Simulation summary

RPBE gives a single S adatom on the Ru(10-10) surface (remark: the same calculation in r2SCAN+rVV10 missed its lab check on barriers; the slab's magnetism may be an artefact) a hopping diffusion barrier in the easiest direction of 0.515 eV and a hopping diffusion barrier in the second easiest direction of 0.567 eV.